Crystal  Symmetry  System  Functional  Result
cubic LiOsSiTa  F$\bar{4}$3m, no. 216  -  r2SCAN meta-GGA  reciprocal of the direction-averaged inverse hole effective mass 0.492 m₀
tetragonal HfN$_{2}$STi  I4mm, no. 107  +0.5% biaxial strain in the (001) plane  DFT-LDA  lowest optical phonon frequency at Γ (imaginary shown as negative) 65.21 cm⁻¹
monoclinic Se$_{6}$Sn$_{2}$Ti  C2/m, no. 12  -  r2SCAN+D3(BJ)  Sn–neighbour distance averaged over the 6 closest atoms 2.696 Å
hexagonal MgRh$_{5}$  P$\bar{6}$2m, no. 189  -  HSE06 hybrid DFT  elastic tensor component C$_{33}$ 409.3 GPa; elastic tensor component C$_{44}$ 82.17 GPa; ν$_{VRH}$ 0.294; polycrystalline P-wave velocity 5.787 km/s; isotropic aggregate V$_{S}$ 3.128 km/s; Debye temperature from elastic wave velocities 432.8 K